{"formula": "zinc-blende gallium arsenide", "case": "H(i)-Ga(As), charge 0, spin 1/2, about Cs symmetry, nucleus: As with 4 Ga at 2.44 to 2.47 Å, 3.95 Å from the atom with the most spin, mean of 2 alike", "xc": "r2SCAN on HSE06 geometries", "remark": "rough, as it's sensitive to the k-mesh", "⁷⁵As NQCC [MHz]": -7.19}